Computed values

CuGaSeS (I2_12_12_1), T = 300 K by r²SCAN → frequency at 50% cumulative lattice thermal conductivity 35 1/cm, frequency at 90% cumulative lattice thermal conductivity 63 1/cm
LaAuSn (F-43m) by r²SCAN → static dielectric constant κ 26.1
pyrargyrite (Ag3SbS3), hole carriers by r²SCAN + SOC → Seebeck coefficient S at T = 600 K and doping concentration 1e+18 cm⁻³ 507 μV/K, Seebeck coefficient S at T = 600 K and doping concentration 1e+19 cm⁻³ 311 μV/K, Seebeck coefficient S at T = 600 K and doping concentration 1e+20 cm⁻³ 135 μV/K
Ag2MgSnTe4 (I-4) by r²SCAN+rVV10 → mass-specific isochoric heat capacity at 298 K 0.222 kJ/(kg K)
spinel CdAl2S4 (Fd-3m), conduction-band electrons by r²SCAN + SOC → Seebeck coefficient S at T = 600 K and doping concentration 1e+18 cm⁻³ -586 μV/K, Seebeck coefficient S at T = 600 K and doping concentration 1e+19 cm⁻³ -389 μV/K, Seebeck coefficient S at T = 600 K and doping concentration 1e+20 cm⁻³ -204 μV/K, Seebeck coefficient S at T = 600 K and doping concentration 1e+21 cm⁻³ -70 μV/K
beta-TeO2 (Pbca), at 600 K by r²SCAN+rVV10 → frequency at 50% cumulative lattice thermal conductivity 46 1/cm, frequency at 90% cumulative lattice thermal conductivity 282 1/cm
Zn2SeS (R3m), S 2p level, reference: 2H-TaS2, in space group 194 by r²SCAN → VBM-referenced binding energy (BE) 161.36 eV, ΔBE 0.55 eV, initial-state shift -0.14 eV, screening contribution to the core-level shift 0.68 eV
K2MgCl4 (I4/mmm) by r²SCAN+rVV10 and r²SCAN → strongest IR peak position 326 1/cm, infrared intensity I_IR of the strongest IR-active phonon 439 km/mol, sum of IR intensities 1229 km/mol, largest ω_LO among the polar modes 369 1/cm